Calculated properties

[ωB97M-V//PBE0-D3(BJ)] the gas-phase reaction Zr(CH3)2Cp2 → Zr(CH2)Cp2 + CH4 (remark: this method missed its lab check on main-group barriers): ΔH‡_298 (single step) = 171.5 kJ/mol
[HSE06 on r²SCAN+rVV10 geometries] B3-type AlN with cation-site occupancies of 16.7% Ca and 16.7% Ti, no applied stress, one SQS realization with cell contents Al32Ca8Ti8N48 (remark: not checked against measurements): energy relative to the wurtzite-type (B4) structure = 80.6 meV per formula unit
[HISS] oxygen dangling bond (two aluminum neighbors) with added hydrogen close to the interface of amorphous Al2O3 on single-layer MoS2, d_int = 1.2 Å (in a-Al2O3, from interface #1) (remark: one site in one model; a lower structure may be missing; not checked against measurements): passivation reaction energy (negative if exothermic) exchanging atoms with H2 molecules (Fermi level at mid-gap of monolayer MoS2) = -2.65 eV
[optB88-vdW//r²SCAN+rVV10] bare Ru(0001), reaction Ru(tmm)(CO)3 → C7H5O3Ru* + H* (by C-H scission; Ru(tmm)(CO)3 = tricarbonyl(trimethylenemethane)ruthenium) at a full inhibitor layer of benzaldehyde (bound by benzaldehyde → C7H5O* + ½ H2; 2.5 per nm²), 1.57 nm² cell (remark: not checked against measurements; the inhibitors move aside, over an unknown barrier): ΔE_TS (vs. separated reactants) = 1.52 eV, E_a from the adsorbed state = 2.38 eV, transition-state destabilization by the inhibitor (positive if raised), inhibited minus uninhibited surface at their respective best sites = 4.25 eV, ΔE, separated reactants → adsorbed products = 0.92 eV
[transition-state theory on rev-vdW-DF2//r²SCAN+rVV10] a-Al2O3 with a surface OH coverage of 7.2 per nm², reaction O-H* + MoCl5 → O-MoCl4* + HCl at a full inhibitor layer of butylphosphonic acid (bound by BuPO3H2 + OH* → PC4H10O3* + H2O; 5.4 per nm²), less one molecule per cell,, 1.11 nm² supercell, gas pressure 10 Pa (remark: not checked against measurements; from a constrained structure, not a true saddle; one patch of a glass that a learned potential made; the reference layer relaxed to a lower form; the slab has a lower form; the true top may be higher; with estimated vibrations): log10 of the net rate per site in s⁻¹ at 250 °C, ignoring competing reactions = -17.4, log10 of the net rate per site in s⁻¹ at 400 °C, ignoring competing reactions = -14.1, log10 of the net rate per site in s⁻¹ at 550 °C, ignoring competing reactions = -11.9
[ωB97M-V/C-PCM//B3LYP-D4] the aqueous reaction HBr + Zn(OH)(OZn(OH)(H2O)2)(H2O)2 → ZnBr(OH)(H2O)2 + Zn(OH)2(H2O)2, undissociated molecules at 1 mol/L in pure water, no explicit solvent (remark: checked against only a few measurements): ΔG_rxn at 25 °C = -47.3 kJ/mol
[r2SCAN] silicon-doped GaAs (F-43m) with a dopant concentration of 6.9×10²⁰ atoms/cm³ (3.12% of the arsenic replaced), periodic dopants in charge state q = 0, undoped lattice parameters from r2SCAN (remark: not checked against measurements): spin-orbit correction to the Fermi level's depth below the valence band maximum of the undoped host with rigid bands at the same hole density = 0.097 eV
[r2SCAN] Ta2AlC [P63/mmc], Ru on Ta's site: Ru magnetic moment = 0.0 μ_B, relaxation volume ΔV_rel = -3.2 Å3, minimum Ru-C distance = 2.19 Å, minimum Ru-Al distance = 2.71 Å
[ωB97M-V//ωB97X-D3(BJ)] complex of Mo(SiH3)F4 with HF resulting from gas-phase silyl group transfer between MoF5 and SiH4, multiplicity: doublet (remark: not checked against measurements): ΔH(298 K) relative to separated reactants = 39.1 kJ/mol
[r²SCAN+rVV10] a parallel bilayer of GaSe-type AlS on H-MoTe2 in AbA BccB stacking, sites lettered from the bottom, anions in capitals, strained to a common lattice (remark: not checked against measurements): K-point valence band edge referenced to the upper vacuum level = -5.015 eV, layer-resolved VBM weight (layer 1, numbered bottom to top) = 100 %, layer-resolved VBM weight (layer 2, numbered bottom to top) = 0.00 %, conduction band edge at M with respect to the vacuum level above the slab = -4.068 eV, layer 1 contribution to the CBM (layers counted from the bottom) = 3 %, layer 2 contribution to the CBM (layers counted from the bottom) = 97 %
[r2SCAN] non-crystalline In–Ga–Zn oxide with [In]:[Ga]:[Zn] = 5:1:6, In atom (bonded to 6 O at 2.14 to 2.33 Å), quenched sample no. 2, free of defects (remark: such values missed their lab check, which had only other elements; a learned potential made the glass; the sign means little, as η is near 1): ¹¹⁵In nuclear quadrupole coupling constant (C_Q) = 161 MHz, electric field gradient asymmetry parameter = 0.98
[PBEsol] 8-formula-unit anatase TiO2 cell containing 2 substitutional Ga_Ti and 2 interstitial H_i, relaxed to zero stress, lowest-energy configuration sampled (remark: the same calculation in r2SCAN+rVV10 missed its lab check; these methods wrongly put other TiO2 phases below rutile): total energy referenced to the rutile polymorph = 2.4 meV per formula unit
[rev-vdW-DF2] atomic Ir adsorbed on Ir(211) precovered with 7.3 CO per nm², cell cross-section 1.09 nm^2 (remark: this method missed its lab check on clean surfaces; the layer has a lower arrangement that the search missed): formation energy with respect to Ir(s) = 0.84 eV, coverage-induced change in adsorption energy from the clean surface (positive if weaker) = 0.31 eV
[r²SCAN + Boltzmann transport with a constant relaxation time] Mg2Pb (magnesium plumbide) [Pnma], r2SCAN cell and atomic positions, with c > a > b (remark: this method missed its lab check on Hall coefficients for a constant mean free path; a component's sign depends on the scattering that is assumed): ordinary low-field Hall coefficient R_H for B ∥ a at 295 K (negative for electrons) = -3.56 ×10⁻¹⁰ m³/C, ordinary Hall coefficient R_0 at 295 K in a weak field parallel to b (negative for electron-like carriers) = -19.9 ×10⁻¹⁰ m³/C, low-field ordinary Hall coeff. (295 K, B ∥ c, n-type negative) = -5.83 ×10⁻¹⁰ m³/C, directionally averaged low-field Hall coefficient R_0 at T = 295 K = -9.78 ×10⁻¹⁰ m³/C
[r²SCAN+rVV10] (201) surface of antipolar orthorhombic (Pbca) ZrO2, long axis a, bare, lowest termination found (remark: not checked against measurements): surface energy = 1.76 J/m²
[r²SCAN+rVV10] uncovered (111) face of CoSi2 with a terminal silicon–cobalt–silicon trilayer, C atom (in C6H16NSi; bonded to H, N and 2 C; one of 2 alike) of reacted SiH3(NiPr2) (split into C6H16NSi (on Co and Si) and H (on Co and Si)), adsorbed at an areal density of 0.91/nm² (remark: other products may be lower): bond distance R(C–H) = 1.09 Å, bond distance R(C–N) = 1.51 Å, bond length d(C-C) = 1.53 Å, vertical position with respect to the top non-H surface atom prior to adsorption = 2.6 Å